DFT (PBEsol) gives SrMg2NSb [P4/mmm] a VRH shear modulus G of 48.91 GPa, an E_Hill of 117.8 GPa, a largest normal-mode wavenumber at the simulation cell's Brillouin-zone center of 449.8 1/cm, an isotropic Poisson ratio (VRH) of 0.205, a longitudinal wave velocity of the polycrystalline aggregate of 5.424 km s⁻¹ and a transverse sound velocity vt of the polycrystalline aggregate of 3.306 km s⁻¹.